Q: What does DD-PBE0 give for O-site vacancy in amorphous quaternary In–Ga–Zn–O, In:Ga:Zn = 2:1:1 (sample #6, 171 atoms) (remark: a learned potential made the glass; not checked against measurements)?
A: The (+2/0) charge transition level below the conduction band minimum, between the most stable site of each charge state is 0.00 eV.

Task: estimate the HSE06 (relaxed in HSE06) result for missing oxygen atom in the amorphous InGaZnO4 network (sample #6, 168 atoms) (remark: a learned potential made the glass; not checked against measurements; the RPA puts such levels lower in energy).
Answer: (+2/0) charge transition level below the conduction band minimum, between the most stable site of each charge state -0.23 eV

Task: estimate the dielectric-dependent range-separated hybrid r2SCAN result for OH substituting for N in freestanding monolayer h-BN (remark: one charge is never the lowest in HSE06 (negative U); the conduction band edge is a weakly bound state; such values missed their lab check).
Answer: (+/2+) level's depth below the conduction band minimum 6.47 eV and (0/+) level's depth below the conduction band minimum 6.85 eV

Q: What does HISS give for the N-for-O substitution in amorphous Ga-Zn oxide with 1 Ga to every 1 Zn (at an O site with original bond lengths of 1.80 and 1.83 Å (Ga–O) and 1.95 Å (Zn–O)) (remark: a learned potential made the glass; not checked against measurements, and a related check on crystals missed; a single hole may be bound too weakly; one site in one model)?
A: The (0/+) level's depth below the conduction band minimum is 1.96 eV, the (-/0) level's depth below the conduction band minimum is 1.06 eV, the (0/+) level relative to the valence band maximum is 1.95 eV and the (-/0) level relative to the valence band maximum is 2.85 eV.

Q: What does HSE06 (relaxed in HSE06) give for substitutional F at the O site in a-InGaZnO with In:Ga:Zn = 1:1:2 (at an O site with original bond lengths of 1.92 and 1.95 Å (Zn–O) and 2.11 Å (In–O)) (remark: a learned potential made the glass; not checked against measurements; one site in one model; includes a lasting rearrangement of the glass)?
A: The (-/+) level's depth below the conduction band minimum is -0.28 eV.

Q: What does DFT-r2SCAN give for an O vacancy in amorphous In-Ga-Zn oxide (In:Ga:Zn = 4:2:3) (168-atom sample no. 1) (remark: a learned potential made the glass; not checked against measurements; the RPA puts such levels lower in energy; corrected for the glass's own relaxation)?
A: The (+2/0) charge transition level below the conduction band minimum, between the most stable site of each charge state is -0.51 eV.

Task: estimate the HISS result for Cl on O's site in amorphous In-Ga oxide (In:Ga = 2:1) (at an O site originally bonded to In at 2.16 Å, In at 2.17 Å, In at 2.25 Å, In at 2.30 Å) (remark: a learned potential made the glass; not checked against measurements; one site in one model; may include the glass's own relaxation).
Answer: (-/+) level's depth below the conduction band minimum -1.00 eV

Q: What does HISS give for O_i defect in amorphous In-Ga oxide, cation ratio In:Ga = 1:5 (site hosting a peroxo group at defect charge 0, one O having Ga neighbors at 1.97 and 2.01 Å, its partner Ga at 1.95 Å and In at 2.23 Å) (remark: a learned potential made the glass; not checked against measurements, and a related check on crystals missed; one site in one model)?
A: The (2-/0) level's depth below the conduction band minimum is 1.47 eV and the (2-/0) level relative to the valence band maximum is 2.71 eV.

Task: estimate the DFT-HSE06 result for substitutional N at the O site in a-InGaZnO with In:Ga:Zn = 3:2:1 (at an O site originally bonded to Ga at 1.88 Å, Zn at 2.15 Å, In at 2.17 Å, Ga at 2.25 Å) (remark: a learned potential made the glass; not checked against measurements, and a related check on crystals missed; the RPA puts such levels lower in energy; one site in one model).
Answer: (-/+) level's depth below the conduction band minimum 1.20 eV

Q: What does DFT-r2SCAN give for substitutional N at the O site in a-InGaZnO with In:Ga:Zn = 1:3:2 (O position, pre-defect bond distances (Å): 1.85 (Ga), 2.06 (In), 2.12 (In), 2.47 (Zn)) (remark: a learned potential made the glass; not checked against measurements, and a related check on crystals missed; a single hole may be bound too weakly; one site in one model)?
A: The (0/+) level's depth below the conduction band minimum is 1.57 eV, the (-/0) level's depth below the conduction band minimum is 0.65 eV, the (0/+) level relative to the valence band maximum is 0.21 eV and the (-/0) level relative to the valence band maximum is 1.12 eV.

Q: What does HISS give for N on O's site in amorphous In-Ga oxide (In:Ga = 1:2) (at an O site originally bonded to Ga at 1.88 Å, Ga at 1.91 Å, Ga at 1.95 Å) (remark: a learned potential made the glass; not checked against measurements, and a related check on crystals missed; a single hole may be bound too weakly; one site in one model)?
A: The (0/+) level's depth below the conduction band minimum is 1.83 eV, the (-/0) level's depth below the conduction band minimum is 1.36 eV, the (0/+) level relative to the valence band maximum is 2.12 eV and the (-/0) level relative to the valence band maximum is 2.59 eV.

Q: What does DFT-HSE06 give for the molecular O2 interstitial defect in amorphous InZnO (In/Zn = 1/1) (at a site beside a void where it rests at charge 0 as a triplet O2 molecule, with O bonded to Zn at 2.39 Å, and O bonded to Zn at 2.46 Å) (remark: a learned potential made the glass; not checked against measurements, and a related check on crystals missed; one site in one model)?
A: The (-/0) level's depth below the conduction band minimum is 0.62 eV.